We ran r²SCAN on an O atom (bonded to 1 In and 2 Ga; 2.96 Å from the defect) at an O vacancy holding two H (charge +2; as one H on metal and a hydroxyl; the missing O was bonded to 2 In and 1 Ga; nearest metals Ga at 1.9 Å, In at 2.7 Å, Ga at 3.0 Å, Ga at 3.2 Å and In at 3.4 Å) in amorphous In-Ga mixed oxide with a molar In-to-Ga ratio of 1:2 (remark: not checked against measurements; a learned potential made the glass; without the cell's charged background, about 0.2 eV higher per unit of positive charge; with the core hole its sign may differ) and found that its initial-state O 1s binding-energy shift (relative to its element's mean in the defect-free film) is 0.30 eV and its initial-state O 1s binding-energy shift (relative to the same atom without the defect) is 0.11 eV. We ran r²SCAN on an O atom (bonded to 2 In and 2 Zn; 3.14 Å from the defect) at an O vacancy holding two H (charge +2; as one H on metal and a hydroxyl; the missing O was bonded to 3 In and 1 Zn; nearest metals Zn at 1.7 Å, In at 2.0 Å, In at 2.6 Å, In at 3.0 Å and In at 3.6 Å) in amorphous In-Zn mixed oxide with a molar In-to-Zn ratio of 1:3 (remark: not checked against measurements; a learned potential made the glass; without the cell's charged background, about 0.2 eV higher per unit of positive charge; with the core hole its sign may differ) and found that its initial-state O 1s binding-energy shift (relative to its element's mean in the defect-free film) is -0.04 eV and its initial-state O 1s binding-energy shift (relative to the same atom without the defect) is 0.00 eV. We ran r²SCAN on an O atom (neighbours Ga at 1.87 Å (which has 4 O), Ga at 1.90 Å (4 O), Ga at 2.03 Å (3 O); 2.57 Å from the defect) at an O vacancy holding one H (charge -1; as H on metal; the missing O was bonded to 1 In and 2 Ga; nearest metals In at 1.9 Å, Ga at 2.0 Å, Ga at 2.8 Å, Ga at 3.5 Å and Ga at 3.6 Å) in amorphous In-Ga mixed oxide with a molar In-to-Ga ratio of 1:5 (remark: not checked against measurements; a learned potential made the glass; it may ionize in a larger cell; metals trap two of the electrons, and in HSE06 such forms are almost never as stable as charge +1; without the cell's charged background, about 0.2 eV higher per unit of positive charge; with the core hole its sign may differ) and found that its initial-state O 1s binding-energy shift (relative to its element's mean in the defect-free film) is -0.11 eV and its initial-state O 1s binding-energy shift (relative to the same atom without the defect) is 0.92 eV. When an O atom (bonded to 2 In and 2 Zn; 2.89 Å from the defect) at interstitial H (charge -1; as H on metal; nearest metals Zn at 1.8 Å, In at 2.0 Å, In at 2.1 Å, Zn at 2.9 Å and Zn at 2.9 Å) in amorphous In-Zn mixed oxide with a molar In-to-Zn ratio of 1:2 is calculated with r²SCAN (remark: not checked against measurements; a learned potential made the glass; usually not the lowest form at this charge; includes a lasting rearrangement of the glass; without the cell's charged background, about 0.2 eV higher per unit of positive charge; with the core hole its sign may differ), the initial-state O 1s binding-energy shift (relative to its element's mean in the defect-free film) is 0.11 eV and the initial-state O 1s binding-energy shift (relative to the same atom without the defect) is -0.02 eV.